1. orthorhombic platinum bismuth selenide PtBiSe in Pmn2$_1$, orthorhombic: HSE06 density of states within about 0.2 eV of the Fermi level 0.439 states/eV per atom